DFT results

We ran LDA on a neutral Sr-on-Li antisite in Li3SrNb4O12 in Im-3 (40-atom cell, from the pure elements) (remark: doubtful: it includes the strain energy of another functional's geometry) and found that its energy of formation is -1.5 eV.